Crystal  Space group  Case  Theory  Remark  Specific surface energy [J m-2]
(001)-oriented AlI3Cl6 surface  C2/c  -  r2SCAN+rVV10  -  0.19
(201)-oriented VSCl surface  C2/m  -  r2SCAN+D4  -  0.27
(101)-oriented HfTa3Si2 surface  Fmm2  -  r²SCAN  -  2.61
Hf2Ge  I4/mcm  (312) surface  GGA-PBEsol  -  2.22
(11-20)-oriented Nb6Cu7 surface  R-3m  -  r²SCAN  -  2.31
(010)-oriented brownmillerite barium indate surface  -  -  r²SCAN  -  1.01
(01-1)-oriented K3BiO4 surface  P-1  -  r²SCAN  -  0.36
Ti6Ga2O  Fm-3m  (100) surface  r²SCAN  may be polar  1.94
(100)-oriented ScHf3Si4 surface  Pmm2  -  r²SCAN  -  1.79
(20-1)-oriented AgGaTeS surface  Cc  -  r2SCAN+rVV10  -  0.47
(110)-oriented B2 YRh surface  -  -  r²SCAN  -  1.41
NdDy3  P63/mmc  (0001) surface  r2SCAN+rVV10  -  1.09
Bi15PdSc16S48  P1  (01-1) surface  r²SCAN  -  0.38
ScPdZn  Cmcm  (021) surface  r²SCAN  -  1.46
Fe2Rh5Si  Pbam  (201) surface  r²SCAN  -  2.18
(210)-oriented FeCoP surface  Pnma  -  r²SCAN  -  1.65
Ti7V(CO3)16  P-1  (-111) surface  r²SCAN  -  0.49
(110)-oriented AgCuZnGeTe4 surface  I-4  -  r²SCAN  may be polar  0.39
(111)-oriented MnCoAl2 surface  I4/mmm  -  r²SCAN  -  1.91
(02-21)-oriented Dy2Fe14Al3 surface  R-3m  -  r²SCAN  -  1.91
Sr2Rh3As3  Immm  (015) surface  r²SCAN  -  0.80
(111)-oriented Sr2Ir2O7 surface  Fd-3m  -  r²SCAN  -  1.01
(10-11)-oriented ordered Hf0.5Zr0.5AuGa surface  P-6m2  -  r²SCAN  -  1.81
(10-12)-oriented Ta5N6 surface  P63/mcm  -  r²SCAN  -  2.11